DFT results

Sc2InAl2N5 (space group R-3m, No. 166), -3.6% biaxial strain in (0001), no Poisson relaxation by r²SCAN => E_strain 54.09 meV per atom, average in-plane stress (σxx + σyy)/2 (tensile > 0) -24.56 GPa
diamond (C), (110) in-plane biaxial strain of -1.5% by LCBOP (force field) => E_strain 10.40 meV per atom, average in-plane stress (σxx + σyy)/2 (tensile > 0) -20.47 GPa
Au3Cu (space group Pm-3m), +3.6% shear strain between [110] and [001] by GGA-PBEsol => E_strain 1.685 meV per atom, shear stress σs 1.506 GPa
zinc-blende CdS (space group F-43m, No. 216), +4.5% [001]/[110] shear strain by DFT-LDA => E_strain 4.171 meV per atom, shear stress σs 1.219 GPa
TaP (space group I41md, No. 109), -3.6% uniaxial deformation along [001] by r²SCAN => E_strain 15.80 meV per atom, axial stress under uniaxial loading (tensile positive) -9.224 GPa
MgZrN2 (space group R-3m, No. 166), (0001) in-plane biaxial strain of -1% by r²SCAN => E_strain 4.027 meV per atom, average in-plane stress (σxx + σyy)/2 (tensile > 0) -5.460 GPa
Cu2ZnGeS3Te (space group Cm), +4.5% shear strain between [001] and [010] by N12 => E_strain 4.751 meV per atom, shear stress σs 1.675 GPa
BeHg2Zn2Se5 (space group I-4m2, No. 119), +2.4% uniaxial deformation along [100] by GGA-PBEsol => E_strain 2.639 meV per atom, axial stress under uniaxial loading (tensile positive) 1.494 GPa
LiIrSe2 (space group R-3m, No. 166), (11-20) in-plane biaxial strain of +3% by r²SCAN => E_strain 11.69 meV per atom, average in-plane stress (σxx + σyy)/2 (tensile > 0) 3.229 GPa
PbTe (space group P63/mmc, No. 194), -0.8% uniaxial deformation along [11-20] by GFN1-xTB (tight binding) => E_strain 0.234 meV per atom, axial stress under uniaxial loading (tensile positive) -0.377 GPa
InAlSTe (space group Pm, No. 6), (001) in-plane biaxial strain of +0.5% by PET-OMAD-S+D3(BJ) (machine-learned potential) => E_strain 0.229 meV per atom, average in-plane stress (σxx + σyy)/2 (tensile > 0) 0.306 GPa
Pb3SnO6 (space group R-3), +2% uniaxial strain along [11-20] by MACE-MPA-0+D3(BJ) (machine-learned potential) (remark: doubtful) => E_strain -2.190 meV per atom, axial stress under uniaxial loading (tensile positive) 2.479 GPa